Simulation summary

## Mn impurity at the coincidence interface of (111)-oriented Cu and (0001)-oriented Ti, area per solute 0.66 nm², surface cell ratio 4:3, relative rotation 30°, residual Ti strain -0.6% / -0.6%
GGA-PBEsol results
remark: the same calculation in r2SCAN missed its lab check; an idealized interface, with no sites tried inside the Ti; the conductor would break within itself first
Rice-Wang change in the work of separation per solute atom (negative if embrittling) (solute on the Cu fracture surface): 0.16 eV

## S segregated to the coincidence interface between Ir(111) and TiN(001), solute coverage 1 atom per 1.02 nm², 16:11 coincidence cell, 4.3° rotation, TiN strained 3.6% and 0.3%
GGA-PBEsol results
remark: the same calculation in r2SCAN missed its lab check; an idealized interface, with no sites tried inside the TiN
Rice-Wang change in the work of separation per solute atom (negative if embrittling) (solute on the Ir fracture surface): -3.37 eV

## Ti at the (11-23)[1-100] symmetric tilt grain boundary of hcp Ru, 0.83 nm² per solute atom
GGA-PBEsol results
remark: only its sign in r2SCAN was checked against measurements
Rice-Wang change in the work of separation per solute atom (negative if embrittling) (solute at its most stable site on either fracture surface): -0.05 eV

## Ta impurity at the Σ9 (221)[1-10] symmetric tilt grain boundary in face-centered cubic Cu, 0.77 nm² per solute atom
RPBE results
remark: only its sign in r2SCAN was checked against measurements
Rice-Wang change in the work of separation per solute atom (negative if embrittling) (solute at its most stable site on either fracture surface): -0.10 eV

## Ge at the Σ5 (001) twist boundary in body-centred cubic Mo, 0.99 nm² per solute atom
GGA-PBEsol results
remark: only its sign in r2SCAN was checked against measurements
Rice-Wang change in the work of separation per solute atom (negative if embrittling) (solute left where the cleavage finds it): -0.98 eV

## Cl substituting for Al at the metastable form of the coincidence interface of IrAl(110) with O-terminated α-quartz SiO2(0001), solute coverage 1 atom per 1.27 nm², 10:6 coincidence cell, 0° rotation, SiO2 strained 1.4% and -0.6%
RPBE results
remark: the same calculation in r2SCAN missed its lab check; an idealized interface, with no sites tried inside the SiO2; the partner has distorted; the clean interface may be only metastable; a lower, rearranged form isn't counted; the conductor would break within itself first; the fracture surfaces are metastable; the bare oxygen-rich face may have a lower form
Rice-Wang change in the work of separation per solute atom (negative if embrittling) (solute on the IrAl fracture surface): -4.64 eV

## Cl in place of Al at the Σ = 7 (321) symmetric tilt grain boundary (tilt axis [-111]) in CsCl-type NiAl, 0.92 nm² per solute atom
RPBE results
remark: not checked against measurements
Rice-Wang change in the work of separation per solute atom (negative if embrittling) (solute left where the cleavage finds it): -2.82 eV

## C11b MoSi2 with Mg substituted on Mo sites at the (112)[1-10] symmetric tilt grain boundary, 0.82 nm² per solute atom
GGA-PBEsol results
remark: not checked against measurements
Rice-Wang change in the work of separation per solute atom (negative if embrittling) (solute at its most stable site on either fracture surface): -1.79 eV

## Cl replacing Al at the Σ3 (112) symmetric tilt boundary about [1-10] in Cu3Au-type Al3Sc, 1.64 nm² per solute atom
r²SCAN results
remark: not checked against measurements; the host has moments that may be an artifact; the cut leaves faces that lie above the crystal's plain ones
Rice-Wang change in the work of separation per solute atom (negative if embrittling) (solute at its most stable site on either fracture surface): -3.14 eV
change in the work of separation per area (solute at its most stable site on either fracture surface): -0.31 J/m²
free-surface segregation energy from a substitutional site in bulk Al3Sc (negative if bound) (solute at its most stable site on either fracture surface): -4.66 eV

## substitutional Ti on Co sites at the Σ11 (113)[1-10] symmetric tilt grain boundary of fluorite-type CoSi2, 0.94 nm² per solute atom
GGA-PBEsol results
remark: not checked against measurements; the fracture surfaces are metastable
Rice-Wang change in the work of separation per solute atom (negative if embrittling) (solute left where the cleavage finds it): -0.55 eV

## Ta segregant at the Σ11 (113)[1-10] STGB in fcc Ir, 0.86 nm² per solute atom
GGA-PBEsol results
remark: only its sign in r2SCAN was checked against measurements
Rice-Wang change in the work of separation per solute atom (negative if embrittling) (solute left where the cleavage finds it): 0.60 eV

## As substituting for Si at the coincidence interface of tetragonal WSi2(110) with Ta-terminated WC-type TaN(0001), one solute atom per 0.71 nm², matched at 4:9 surface cells, rotated by 0.2°, TaN strained by 3.1% and 2.3%
GGA-PBEsol results
remark: the same calculation in r2SCAN missed its lab check; an idealized interface, with no sites tried inside the TaN; the conductor would break within itself first
Rice-Wang change in the work of separation per solute atom (negative if embrittling) (solute on the WSi2 fracture surface): -0.54 eV

## interstitial F at the Σ5 (310)[001] symmetric tilt grain boundary in CsCl-type RhAl, one solute atom per 0.84 nm²
RPBE results
remark: not checked against measurements
Rice-Wang change in the work of separation per solute atom (negative if embrittling) (solute at its most stable site on either fracture surface): -2.48 eV

## Bi-doped Σ7 (321)[-111] symmetric tilt grain boundary in fcc Al, 1.19 nm² per solute atom
RPBE results
remark: only its sign in r2SCAN was checked against measurements
Rice-Wang change in the work of separation per solute atom (negative if embrittling) (solute at its most stable site on either fracture surface): -1.12 eV

## Mn on the W site at the coincidence interface between tetragonal WSi2(110) and Ti-terminated TiN(111), solute coverage 1 atom per 0.71 nm², 4:9 coincidence cell, 0.2° rotation, TiN strained 1.2% and 0.4%
r²SCAN results
remark: this method missed its lab check; an idealized interface, with no sites tried inside the TiN; the conductor would break within itself first
Rice-Wang change in the work of separation per solute atom (negative if embrittling) (solute on the WSi2 fracture surface): -0.66 eV
change in the work of separation per area (solute on the WSi2 fracture surface): -0.15 J/m²

## C at the coincidence interface of Rh(111) with cubic (3C) SiC(111) terminated by Si, solute coverage 1 atom per 0.75 nm², 4:3 coincidence cell, 30° rotation, SiC strained 0.7% and 0.7%
r²SCAN results
remark: this method missed its lab check; an idealized interface, with no sites tried inside the SiC; the conductor would break within itself first; includes a transfer of charge that parted faces wouldn't have
Rice-Wang change in the work of separation per solute atom (negative if embrittling) (solute on the SiC fracture surface): 0.00 eV
change in the work of separation per area (solute on the SiC fracture surface): 0.00 J/m²